Computed values

crystal	case	functional	remark	result
otherwise H-terminated Si(111)	band of the symmetric Si-H stretch of SiH3 bonded to Si (one mode per cell) at the reacting site after the step Si2H6(g) → Si2H5* + H* (at two neighbouring top atoms (bare Si and bare Si)), lateral cell size 1.2 nm²	PBEsol	not checked against measurements; the product may have lower forms; rough, from few k-points	infrared band strength per cell, summed over the two in-plane axes 12 km/mol
α-cristobalite SiO2(101) with 4.9 single silanols per nm²	band of the Si-O stretch of O bonded to Mo and Si (mixed with the Mo-O stretch of O bonded to Mo and Si; rock of CH3 bonded to C; one mode per cell) at the reacting site after the step O-MoCl4* + AlEt3 → O-MoEtCl3* + AlEt2Cl (earlier: MoCl5 binds at O-H and loses Cl as HCl), 1.6 nm² cell	rev-vdW-DF2	not checked against measurements; the product may have lower forms	IR band intensity per simulation cell (electric field along the surface normal) 130 km/mol
aminated monoclinic HfO₂(001) with 3.8 bridging NH₂ and 3.8 bridging OH per nm²	band of the N-H stretch of NH bonded to two Hf and Mo (one mode per cell) at the reacting site after the step N-H* + MoO2Cl2 → N-MoO2Cl* + HCl, lateral cell size 1.1 nm²	rev-vdW-DF2	not checked against measurements; the product may have lower forms	IR band intensity per simulation cell (electric field along the surface normal) 0.7 km/mol
clean Ru(0001) surface	band of the skeletal bend at N bonded to two C and Ru (mixed with the skeletal bend at Ru bonded to N and 9 Ru; one mode per cell) at the reacting site after the step SiH3(NiPr2) → SiH3* + NiPr2*, lateral cell size 1.0 nm²	PBEsol	not checked against measurements; the product may have lower forms	IR band intensity per simulation cell (electric field along the surface normal) 1.0 km/mol
bare amorphous InGaZnO4	band of the antisymmetric deformation of CH3 bonded to Ga (2 modes per cell) at the reacting site after the step AlMe2* → AlMe* + Me* (earlier: AlMe3 monomer dissociates at its bond to Me), 1.2 nm² cell	rev-vdW-DF2	not checked against measurements; one small patch, and a learned potential made the glass; the product may have lower forms	IR band intensity per simulation cell (electric field along the surface normal) 2.7 km/mol
NH₂/NH-terminated β-Si₃N₄(0001) (6.0 NH₂ nm⁻², 6.0 NH nm⁻²)	band of the antisymmetric N-H stretch of weakly hydrogen-bonded NH2 bonded to Si (2 modes per cell) at the reacting site after the step N-MoF5* + NH3 → N-MoF4(NH2)* + HF (earlier: MoF6 binds at N-H and loses F as HF; one surface proton had also moved), lateral cell size 1.5 nm²	PBEsol	not checked against measurements; the product may have lower forms	IR band intensity per simulation cell (electric field along the surface normal) 14 km/mol
GaN(101̄0) fully covered with Ga–NH₂ and N–H groups (one adsorbate per top-layer Ga or N)	band of the antisymmetric N-H stretch of weakly hydrogen-bonded NH2 bonded to Ga (one mode per cell) at the reacting site after the step N-H* + HfCl4 → N-HfCl3* + HCl, lateral cell size 1.0 nm²	PBEsol	not checked against measurements; the product may have lower forms; rough, from few k-points	infrared band strength per cell, summed over the two in-plane axes 190 km/mol
AlN(101̄0) fully covered with Al–NH₂ and N–H groups (one adsorbate per top-layer Al or N)	band of the wag of NH2 bonded to Hf (mixed with the rock of NH2 bonded to Hf; one mode per cell) at the reacting site before the step N-H* + N-Hf(NH2)3* → (N)2Hf(NH2)2* + NH3 (earlier: HfCl4 binds at N-H and loses Cl as HCl, then NH3 replaces the grafted group's Cl with NH2, releasing HCl (three times)), lateral cell size 0.9 nm²	rev-vdW-DF2	not checked against measurements; less sure, as it couples to atoms that were held	IR band intensity per simulation cell (electric field along the surface normal) 6.9 km/mol